Calculated properties

At the rev-vdW-DF2 level, subsurface interstitial F under the Si-terminated Mo3Si(110) surface (the most weakly bound atom of an adsorbed layer of 10.3 F atoms/nm² (7 per cell), with the others left on the surface, most stable site 2.15 to 4.3 Å deep) (remark: this method missed its lab check on pure metals; reference state: metastable, as a structure with another adatom moved lies lower) shows an energy difference ΔE with respect to F at the surface adsorption site of 4.59 eV.
According to BEEF-vdW on rescaled rev-vdW-DF2 geometries, subsurface interstitial F under the Ni-terminated δ-Ni2Si(100) surface (axes b < a < c, 1.9 F atoms/nm², most stable site up to 2.15 Å deep) (remark: the same calculation in rev-vdW-DF2 missed its lab check on pure metals) has an energy difference ΔE with respect to F at the surface adsorption site of 3.39 eV.
At the RPBE on rescaled rev-vdW-DF2 geometries level, an interstitial F atom beneath the ScSi(010) surface with Sc termination (axes c < a < b, the most weakly bound atom of an adsorbed layer of 5.2 F atoms/nm² (3 per cell), with the others left on the surface, most stable site up to 2.15 Å deep) (remark: the same calculation in rev-vdW-DF2 missed its lab check on pure metals) shows an energy difference ΔE with respect to F at the surface adsorption site of 3.08 eV.
According to RPBE on rescaled rev-vdW-DF2 geometries, Si/Ti-terminated Ti$_{5}$Si$_{3}$(0001) with F in a subsurface interstitial position (F coverage 10.4 atoms/nm² (5 per cell), most weakly bound atom at its most stable subsurface site within 2.15 Å of the surface, the rest staying adsorbed) (remark: the same calculation in rev-vdW-DF2 missed its lab check on pure metals; reference state: metastable, as a structure with one of the layer's atoms under the surface lies lower) has an energy difference ΔE with respect to F at the surface adsorption site of -1.08 eV.
According to r²SCAN+rVV10 on rescaled rev-vdW-DF2 geometries, F absorbed interstitially beneath the Ru/Si mixed-terminated RuSi(110) surface (CsCl-type structure) (least strongly bound atom of the F adlayer (5.5 nm⁻², 4 per cell), lowest-energy site at a depth of 2.15 to 4.3 Å, other adatoms remaining on the surface) (remark: the same calculation in rev-vdW-DF2 missed its lab check on pure metals; a host atom moved far off its site; metastable, as a structure with a displaced host atom lies lower; reference state: metastable, as a structure with another adatom moved lies lower) has an energy difference ΔE with respect to F at the surface adsorption site of 4.68 eV.
According to r²SCAN+rVV10 on rescaled rev-vdW-DF2 geometries, subsurface interstitial F under the Pd(111) surface (the most weakly bound atom of an adsorbed layer of 5.0 F atoms/nm² (3 per cell), with the others left on the surface, most stable site 2.15 to 4.3 Å deep) (remark: the same calculation in rev-vdW-DF2 missed its lab check on pure metals; a host atom moved far off its site) has an energy difference ΔE with respect to F at the surface adsorption site of 2.49 eV.
According to BEEF-vdW on rescaled rev-vdW-DF2 geometries, subsurface fluorine occupying an interstitial position in Al-terminated theta-CuAl$_{2}$(001) (1.4 × 10¹⁴ F atoms/cm², most stable position down to a depth of 2.15 Å) (remark: the same calculation in rev-vdW-DF2 missed its lab check on pure metals; reference state: not fully relaxed) has an energy difference ΔE with respect to F at the surface adsorption site of 1.64 eV.